DFT results

r²SCAN predicts that tetragonal TaNiPtCu in #119 has a shear modulus of elasticity of 72.1 GPa, a Young's modulus (Y) of 197 GPa, a Poisson coefficient of 0.36, a ρ of 15.2 g/cm^3, an incompressibility K of 240 GPa and a Ranganathan–Ostoja-Starzewski anisotropy index of 3.1. r²SCAN gives orthorhombic Ti<sub>3</sub>IrO in #63 a computed E<sub>gap</sub> of 0.00 eV. r²SCAN predicts that monoclinic Rh<sub>4</sub>SiSb<sub>3</sub> in #6 has a Rh 4d orbital occupancy per atom of 8.5, a centre of gravity of the occupied Rh 4d states with respect to the Fermi energy of -3.09 eV, a Si 3p orbital occupancy per atom of 2.6, a centre of gravity of the occupied Si 3p states with respect to the Fermi energy of -3.98 eV, a Sb 5s orbital occupancy per atom of 1.6 and a centre of gravity of the occupied Sb 5s states with respect to the Fermi energy of -10.40 eV. r²SCAN gives cubic CuZnSb in #216 a reflectance at a wavelength of 450 nm of 71 %, a reflectance at a wavelength of 550 nm of 60 %, a reflectance at a wavelength of 633 nm of 51 % and a reflectance at a wavelength of 650 nm of 50 %. r²SCAN predicts that monoclinic La<sub>2</sub>Ni<sub>2</sub>Ru in #15 has a g(E<sub>F</sub>) of 0.89 per eV per atom. r²SCAN predicts that Mg2Ag3 in Fdd2 has an average volume per atom of 17.9 A^3/atom. r²SCAN shifted to the HSE06 gap + SOC gives tetragonal Th<sub>2</sub>SbON in #119 a refractive index in the long-wavelength limit of 3.55, an optical dielectric constant of 12.6, a real part of the complex refractive index at 589 nm of 3.34, an optical anisotropy Δn in the long-wavelength limit of 0.624, a birefringence value (Δn) at λ = 589 nm of 0.496 and an energy at which direct absorption first reaches 1 per micrometre of 0.87 eV. r²SCAN+U+rVV10 predicts that trigonal Ti(HPO<sub>3</sub>)<sub>2</sub> in #147 has an electron density-of-states effective mass of 16 m₀, a conduction band effective density of states N<sub>c</sub> at room temperature of 1.6e+21 cm⁻³, a ΔE to next CB of 0.01 eV, a hole effective mass m<sub>p</sub>* of 5.0 m₀, a m*<sub>DOS</sub>,h of 15 m₀ and an effective density of states at the valence band edge at room temperature of 1.4e+21 cm⁻³. r²SCAN predicts that orthorhombic SnP<sub>2</sub>N<sub>4</sub> in #35 has a ⟨V<sub>Bader</sub>⟩(Sn) of 23.9 Å3, a ⟨V<sub>Bader</sub>⟩(P) of 3.4 Å3 and a ⟨V<sub>Bader</sub>⟩(N) of 15.8 Å3. r²SCAN predicts that PdAg6Au in P-6m2 has a stiffness coefficient c<sub>11</sub> of 171 GPa, a stiffness coefficient c<sub>12</sub> of 102 GPa, a stiffness coefficient c<sub>13</sub> of 81.7 GPa, a stiffness coefficient c<sub>33</sub> of 188 GPa and a stiffness coefficient c<sub>44</sub> of 27.4 GPa. r²SCAN predicts that orthorhombic Ca<sub>2</sub>Cu<sub>2</sub>Al in #71 has a volume-specific absorption cross-section σ<sub>abs</sub>/V of a small sphere in H₂O (400–700 nm) of 35 μm²/μm³ and a volume-specific absorption cross-section σ<sub>abs</sub>/V of a small sphere in H₂O (700–1350 nm) of 4.5 μm²/μm³. r²SCAN+rVV10 predicts that tetragonal Rb<sub>4</sub>SeS in #123 has an electron density-of-states effective mass of 0.34 m₀, a conduction band effective density of states N<sub>c</sub> at room temperature of 5e+18 cm⁻³, a ΔE to next CB of 0.93 eV, a hole effective mass m<sub>p</sub>* of 5.1 m₀, a m*<sub>DOS</sub>,h of 13 m₀ and an effective density of states at the valence band edge at room temperature of 1.1e+21 cm⁻³. r²SCAN gives tetragonal LaFeRuP<sub>2</sub> in #119 (remark: With all its spins parallel, the crystal lies 4.4 meV per spin above this order in r2SCAN, which is far less than in the model. So its spins don't follow the model, and none of these values can be relied on) an average iron spin moment with its induced spin polarisation included of 0.81 Bohr magnetons. r²SCAN gives orthorhombic ScPdAg in #63 an absolute value of the nuclear quadrupole coupling constant of palladium of 119 MHz, a maximum palladium nuclear quadrupole resonance (NQR) frequency of 33.9 MHz, an electric field gradient V<sub>zz</sub> at Ag of -1.41 ×10²¹ V/m² and an EFG asymmetry parameter η at the Ag site of 0.80. r²SCAN gives orthorhombic ZrAu<sub>2</sub>Zn<sub>2</sub> in #63 an average volume per atom of 17.1 A^3/atom. r²SCAN predicts that monoclinic CaTa<sub>2</sub>O<sub>6</sub> in #12 has an absolute value of the nuclear quadrupole coupling constant of tantalum of 1170 MHz and a maximum tantalum nuclear quadrupole resonance (NQR) frequency of 250 MHz.